Computed values

Fe4NiAl5 [Pmmm] by r2SCAN => magnetization M 0.00 μB/atom